DFT results

r2SCAN ΔSCF on r2SCAN+rVV10 geometries predicts that a surface Mo atom (bonded to 2 O and 10 Mo, and to O of the adsorbate; 1.1 Å below the adsorbate-free surface's top heavy atom) beside intact adsorbed butanal on Mo(110) slab with a p(2×1) array of O adatoms in threefold-coordinated hollows (½ monolayer) (coverage 0.89 per nm²) (remark: its lab check passed, but had no case like this) has a Mo 3d5/2 core-level binding energy relative to EF (calibrated against one experimental peak) of 228.40 eV, a binding energy offset of the molybdenum 3d5/2 photoemission peak from the substrate's own peak of 0.50 eV, a Mo 3d5/2 core-level shift excluding final-state screening, relative to the same line of the substrate of 0.57 eV and a relaxation contribution to the Mo 3d5/2 chemical shift with respect to the substrate peak of -0.07 eV.